[HSE06 (partly with r²SCAN force constants) + T-matrix and Boltzmann transport] 4H-SiC [P6_3mc], Zn interstitial, 4H host, 1×10²⁰ defects per cm³ in charge state +2, scattering by free electrons and holes omitted (remark: the same calculation in r2SCAN missed its lab check on dopants that give free carriers; the defect's scattering is probably a little low): average inverse relaxation time for phonon-defect scattering at 2 THz (force-constant change ΔK only) = 0.078 ns⁻¹, average inverse relaxation time for phonon-defect scattering at 3 THz (force-constant change ΔK only) = 0.45 ns⁻¹, average inverse relaxation time for phonon-defect scattering at 4 THz (force-constant change ΔK only) = 1.7 ns⁻¹, average inverse relaxation time for phonon-defect scattering at 6 THz (force-constant change ΔK only) = 14 ns⁻¹, average inverse relaxation time for phonon-defect scattering at 8 THz (force-constant change ΔK only) = 91 ns⁻¹, average inverse relaxation time for phonon-defect scattering at 12 THz (force-constant change ΔK only) = 170 ns⁻¹